DFT results

[PBEsol+D3(BJ)] Sr2F3Cl(11-20) slab (R3m), 6.3 Å film: surface energy γ = 0.75 J m-2
[BLYP] hcp Pd (P63/mmc), (10-10) surface, 19.2 Å film (remark: doubtful): surface energy γ = 0.88 J m-2; vs measured: Pd (fcc, Fm-3m): mean surface energy 2.1 J/m²